First-principles data

With r2SCAN+rVV10, we obtain for Fm$\bar{3}$m ErSb(100) on Pnma Mg$_{2}$SiO$_{4}$(100) (remark: this method failed a lab check: work of separation) a work of separation of 0.81 J m⁻².
Calculations on I$\bar{4}$2d ZnGeP$_{2}$(100) on I$\bar{4}$2d ZnGeAs$_{2}$(100), lattice match 3 with r2SCAN+rVV10 yield a minimum film–substrate interatomic distance of 2.36 Å.
Calculations on F-43m BN(100) on P43212 ZnP2(001) with r2SCAN+rVV10 yield a work of separation of 1.41 J m⁻², a shortest distance across the interface of 1.66 Å and an interfacial dipole energy of 2.71 eV.
Calculations on interstitial H at the NiSi$_{2}$(001)/Si(001) interface (1.69×10¹⁴/cm²) with DFT (r2SCAN) (remark: another sort of site lies lower; an idealized interface; this method failed its lab check) yield an interstitial energy in the silicon interior with respect to the main interface site of 1.38 eV, an energy difference, interfacial interstitial minus principal interface site of 0.00 eV, an E(interstitial in NiSi$_{2}$ bulk) − E(main interface site) of 1.59 eV and an E(Si site, bulk NiSi$_{2}$) − E(main interface site) of 0.62 eV.
Calculations on the ZnS$_{0.5625}$Se$_{0.1875}$Te$_{0.25}$–ZnS$_{0.1875}$Se$_{0.75}$Te$_{0.0625}$ heterointerface, (001) orientation, at the in-plane lattice constant of ZnSe with HSE06 with spin–orbit coupling yield a conduction band offset (ZnS$_{0.1875}$Se$_{0.75}$Te$_{0.0625}$ relative to ZnS$_{0.5625}$Se$_{0.1875}$Te$_{0.25}$) of -0.105 eV, a valence band offset (ZnS$_{0.5625}$Se$_{0.1875}$Te$_{0.25}$ relative to ZnS$_{0.1875}$Se$_{0.75}$Te$_{0.0625}$) of 0.169 eV, a theoretical E$_{g}$(ZnS$_{0.5625}$Se$_{0.1875}$Te$_{0.25}$) of 2.203 eV and a theoretical E$_{g}$(ZnS$_{0.1875}$Se$_{0.75}$Te$_{0.0625}$) of 2.267 eV.
Calculations on a Bi(0001) coating on Si$_{3}$N$_{4}$(10$\bar{1}$0) (β-silicon nitride structure) with r2SCAN+rVV10 yield an interlayer distance at the interface of 2.21 Å.
With HSE06 with spin–orbit coupling, we obtain for the MgS$_{0.375}$Se$_{0.625}$–ZnTe heterointerface, (001) orientation, at the in-plane lattice constant of InP a conduction band offset (ZnTe relative to MgS$_{0.375}$Se$_{0.625}$) of 0.395 eV, a valence band offset (MgS$_{0.375}$Se$_{0.625}$ relative to ZnTe) of -2.060 eV, a theoretical E$_{g}$(MgS$_{0.375}$Se$_{0.625}$) of 3.686 eV and a theoretical E$_{g}$(ZnTe) of 2.021 eV.
Calculations on In0.125Ga0.875N/In0.0625Al0.1875Ga0.75N on In0.125Ga0.875N(0001) with HSE06 with spin–orbit coupling yield a conduction band offset (In$_{0.0625}$Al$_{0.1875}$Ga$_{0.75}$N relative to In$_{0.125}$Ga$_{0.875}$N) of 0.346 eV, a theoretical E$_{g}$(In$_{0.125}$Ga$_{0.875}$N) of 2.689 eV and a theoretical E$_{g}$(In$_{0.0625}$Al$_{0.1875}$Ga$_{0.75}$N) of 3.217 eV.